First-principles data

the gas-phase dissociative ionization e⁻ + WH6 → WH5⁺ (rearranged) + H + 2 e⁻ was studied in PBE0-D3(BJ)//ωB97X-D3(BJ) (remark: not checked against measurements), where its thermochemical threshold E_th(0 K) equals 11.16 eV.